crystal, space group, theory, result
Ba2La3Si7, P-62m, r²SCAN, mean interband ε2 from 800 to 2500 nm 24
CdMnH₂Cl₈, C2/m, r2SCAN+U+rVV10, electron density of states mass 3.9 m_e; effective density of conduction states at 300 K 2e+20 per cm³; distance to the next conduction band of its spin 0.39 eV; distance to the conduction bottom of the other spin 1.70 eV; hole mass 5.2 m_e; hole density of states mass 7.5 m_e